First-principles data

C2 BaTi2O5(10-1) on P-4m2 AlGaAs2(100) [zincblende (110)] by r²SCAN+rVV10 with HSE06 band edges => band offset VBM(BaTi2O5) − VBM(AlGaAs2) -2.93 eV, band offset CBM(BaTi2O5) − CBM(AlGaAs2) -1.11 eV
Ta(110) on Pt2Si(101) (ThH2 structure) by r²SCAN+rVV10 (remark: this method failed its lab check) => interfacial work of separation 4.08 J m-2, adhesion energy W_ad (capped at twice the metal's surface energy) 4.08 J m-2, angle of contact 65 °
I41/amd ZrSiO4(100) on P63mc CdBr2(0001) [4H polytype] by r²SCAN+rVV10 with HSE06 band edges => band offset VBM(ZrSiO4) − VBM(CdBr2) -1.01 eV, band offset CBM(ZrSiO4) − CBM(CdBr2) 1.59 eV
a-HfSiO4/Ru interface by r2SCAN meta-GGA (remark: a learned potential made the glass; this method failed a lab check: effective work function on HfO₂) => metal gate effective work function 4.633 eV